## amorphous 2:2:1 indium-gallium-zinc oxide, O atom (bonded to 3 Ga; 3.56 Å from the defect) at interstitial H (charge +1; as a hydroxyl; nearest metals Ga at 2.3 Å, Zn at 2.6 Å, Ga at 2.9 Å, In at 3.1 Å and Ga at 3.2 Å)
LAK on r2SCAN geometries results
remark: such values missed their lab check; a learned potential made the glass; includes a lasting rearrangement of the glass
nuclear quadrupole coupling constant C_Q of ¹⁷O: 5.51 MHz

## gaseous CHCCHCHCCH, 10 Pa in N₂ diluent (100 Pa)
unimolecular rate theory on CCSD(T)//PBE0-D3(BJ) results
remark: the same calculation in ωB97M-V missed its lab check on main-group rates; faster routes may be missing
log₁₀ k_uni,tot (s⁻¹), upper bound for one-step decomposition at T = 100 °C: -42.9
log₁₀ k_uni,tot (s⁻¹), upper bound for one-step decomposition at T = 200 °C: -30.1
log₁₀ k_uni,tot (s⁻¹), upper bound for one-step decomposition at T = 300 °C: -21.7
log₁₀ k_uni,tot (s⁻¹), upper bound for one-step decomposition at T = 400 °C: -15.8